B2 IrAl, +2.25% equibiaxial strain in (110), other strain components zero; MACE-MPA-0 (machine-learned potential); strain energy: 23.36 meV atom⁻¹; average in-plane normal stress (+ tensile, − compressive): 11.28 GPa